DFT results

In5ZnSr6 (Cmmm, #65)
functional: r²SCAN
mean Bader charge (Sr): 1.27 e
mean Bader charge (Zn): -1.07 e
mean Bader charge (In): -1.31 e